Simulation summary

Compound  Space group  Method  Volume [Å³/atom]
Rb3W2Br9  R3m  DFT-r2SCAN  32.2